r2SCAN+rVV10 run on rhombohedral Mg7Hg6MoTe13I (space group R3) finished: ρ_calc = 5.62 g/cm^3, decomposition energy ΔE_d (compound minus competing phases) = 143 meV/atom, atomization energy per atom = 2.53 eV atom⁻¹, DOS at E_F = 0.01 per eV per atom
r2SCAN run on rhombohedral MgBe6N4 (space group R-3m) finished: ρ_calc = 2.72 g/cm^3, atomization energy per atom = 4.81 eV atom⁻¹, DOS at E_F = 0.045 per eV per atom
r2SCAN+U+rVV10 run on tetragonal Ba2NiF6 (space group I4/mmm) finished: ρ_calc = 5.65 g/cm^3, decomposition energy ΔE_d (compound minus competing phases) = 11 meV/atom
r2SCAN run on monoclinic Rh3Pd4As10P4 (space group P2_1/c) finished: ρ_calc = 7.41 g/cm^3, decomposition energy ΔE_d (compound minus competing phases) = 30 meV/atom, atomization energy per atom = 4.02 eV atom⁻¹, DOS at E_F = 0.22 per eV per atom
r2SCAN run on cubic TlGdSe2 (space group Fd-3m) finished: ρ_calc = 7.29 g/cm^3, decomposition energy ΔE_d (compound minus competing phases) = 35 meV/atom, atomization energy per atom = 4.34 eV atom⁻¹ [experiment: TlGdSe2 (monoclinic): density 7.13 g/cm³ (X-ray)]
r2SCAN run on Ag3SF (space group R3c) finished: ρ_calc = 6.77 g/cm^3, decomposition energy ΔE_d (compound minus competing phases) = 34 meV/atom, atomization energy per atom = 3.01 eV atom⁻¹
r2SCAN+rVV10 run on CsBa3Si4 (space group P21/m) finished: ρ_calc = 4.21 g/cm^3, decomposition energy ΔE_d (compound minus competing phases) = 70 meV/atom, atomization energy per atom = 3.74 eV atom⁻¹, DOS at E_F = 0.39 per eV per atom
r2SCAN+rVV10 run on PbSb3(N3)12 (space group P1) finished: ρ_calc = 3.17 g/cm^3, decomposition energy ΔE_d (compound minus competing phases) = 611 meV/atom, atomization energy per atom = 4.02 eV atom⁻¹
r2SCAN run on tetragonal Sr2MnTiO6 (space group P4/mmm) finished: ρ_calc = 5.45 g/cm^3, decomposition energy ΔE_d (compound minus competing phases) = 10 meV/atom, atomization energy per atom = 5.89 eV atom⁻¹
optB88-vdW run on LiB2C2 (space group R-3m) finished: ρ_calc = 2.08 g/cm^3, decomposition energy ΔE_d (compound minus competing phases) = 222 meV/atom, DOS at E_F = 0.26 per eV per atom
r2SCAN+rVV10 run on K2Zn13Se14 (space group P-4m2) finished: ρ_calc = 5.05 g/cm^3, decomposition energy ΔE_d (compound minus competing phases) = 36 meV/atom, atomization energy per atom = 2.98 eV atom⁻¹
r2SCAN run on Sc2InN (space group P63/mmc) finished: ρ_calc = 5.30 g/cm^3, decomposition energy ΔE_d (compound minus competing phases) = 40 meV/atom, atomization energy per atom = 5.14 eV atom⁻¹, DOS at E_F = 0.54 per eV per atom
r2SCAN run on monoclinic La3Ti20N30 (space group P2/m) finished: ρ_calc = 4.54 g/cm^3, decomposition energy ΔE_d (compound minus competing phases) = 48 meV/atom, atomization energy per atom = 6.34 eV atom⁻¹, DOS at E_F = 0.20 per eV per atom
r2SCAN run on tetragonal Be5Sb2Te4 (space group I4_1/amd) finished: ρ_calc = 5.10 g/cm^3, decomposition energy ΔE_d (compound minus competing phases) = 19 meV/atom, atomization energy per atom = 3.34 eV atom⁻¹
r2SCAN+rVV10 run on rhombohedral CsK3LaBi3S8 (space group R-3m) finished: ρ_calc = 4.64 g/cm^3, decomposition energy ΔE_d (compound minus competing phases) = 24 meV/atom, atomization energy per atom = 3.74 eV atom⁻¹
r2SCAN+rVV10 run on Ge20Sb3I4 (space group Pm-3n) finished: ρ_calc = 5.99 g/cm^3, decomposition energy ΔE_d (compound minus competing phases) = 34 meV/atom, atomization energy per atom = 3.58 eV atom⁻¹, DOS at E_F = 0.44 per eV per atom
r2SCAN+rVV10 run on GdAg8Hg15BeB7Se32 (space group P2) finished: ρ_calc = 7.28 g/cm^3, decomposition energy ΔE_d (compound minus competing phases) = 67 meV/atom, atomization energy per atom = 2.98 eV atom⁻¹
r2SCAN run on hexagonal Ti2Mn3Co (space group P6_3/mmc), without spin polarization finished: ρ_calc = 7.24 g/cm^3, atomization energy per atom = 4.00 eV atom⁻¹, DOS at E_F = 1.361 per eV per atom
r2SCAN run on rhombohedral La3SnO6 (space group R-3) finished: ρ_calc = 5.99 g/cm^3, decomposition energy ΔE_d (compound minus competing phases) = 104 meV/atom, atomization energy per atom = 6.34 eV atom⁻¹
BEEF-vdW run on monoclinic Sc2NiGe6 (space group C2/m) finished: ρ_calc = 5.97 g/cm^3, decomposition energy ΔE_d (compound minus competing phases) = 24 meV/atom, DOS at E_F = 0.27 per eV per atom
r2SCAN run on orthorhombic Mn2InN (space group Cmcm) finished: ρ_calc = 6.69 g/cm^3, atomization energy per atom = 3.72 eV atom⁻¹, DOS at E_F = 0.368 per eV per atom
r2SCAN run on triclinic Sr2ZrSnSi2O10 (space group P-1) finished: ρ_calc = 4.72 g/cm^3, decomposition energy ΔE_d (compound minus competing phases) = 11 meV/atom, atomization energy per atom = 6.23 eV atom⁻¹
r2SCAN run on SrCu2ThS4 (space group C2/m) finished: ρ_calc = 4.97 g/cm^3, atomization energy per atom = 4.94 eV atom⁻¹
r2SCAN+rVV10 run on La4Ir9Si2 (space group P-3m1) finished: ρ_calc = 14.39 g/cm^3, decomposition energy ΔE_d (compound minus competing phases) = 26 meV/atom, atomization energy per atom = 7.18 eV atom⁻¹, DOS at E_F = 0.65 per eV per atom
r2SCAN+rVV10 run on orthorhombic CsGa3Te4 (space group Cmmm) finished: ρ_calc = 5.17 g/cm^3, decomposition energy ΔE_d (compound minus competing phases) = 59 meV/atom, atomization energy per atom = 3.08 eV atom⁻¹
r2SCAN run on cubic Mg6SnO8 (space group Fm-3m) finished: ρ_calc = 4.19 g/cm^3, decomposition energy ΔE_d (compound minus competing phases) = 64 meV/atom, atomization energy per atom = 5.11 eV atom⁻¹
r2SCAN+rVV10 run on monoclinic MnIn16Ga18SiAs36 (space group Pm) finished: ρ_calc = 5.44 g/cm^3, decomposition energy ΔE_d (compound minus competing phases) = 31 meV/atom, atomization energy per atom = 3.36 eV atom⁻¹, DOS at E_F = 0.00 per eV per atom
r2SCAN run on monoclinic Na2FeS3 (space group P2_1) finished: ρ_calc = 2.52 g/cm^3, atomization energy per atom = 3.44 eV atom⁻¹
r2SCAN run on cubic MgH2 (space group Fm-3m) finished: ρ_calc = 1.65 g/cm^3, decomposition energy ΔE_d (compound minus competing phases) = 112 meV/atom, atomization energy per atom = 2.28 eV atom⁻¹, DOS at E_F = 0.06 per eV per atom [experiment: MgH2 (P42/mnm): density 1.45 g/cm³, cohesive energy 658.3 kJ/mol (298 K)]
r2SCAN run on Os2B3 (space group P63/mmc) finished: ρ_calc = 14.35 g/cm^3, decomposition energy ΔE_d (compound minus competing phases) = -9 meV/atom, atomization energy per atom = 7.24 eV atom⁻¹, DOS at E_F = 0.16 per eV per atom [experiment: density 14.48 g/cm³ (hexagonal, theoretical density)]
r2SCAN run on cubic BaGeAs2O6 (space group Pa-3) finished: ρ_calc = 5.33 g/cm^3, decomposition energy ΔE_d (compound minus competing phases) = 152 meV/atom, atomization energy per atom = 4.62 eV atom⁻¹
r2SCAN+rVV10 run on Hg15Se2 (space group P-3m1) finished: ρ_calc = 11.46 g/cm^3, atomization energy per atom = 0.98 eV atom⁻¹, DOS at E_F = 0.23 per eV per atom